Simulation summary

Ga5SbAs4 (space group I-4m2)
functional: r2SCAN meta-GGA
calculated band gap E_g: 0.6 eV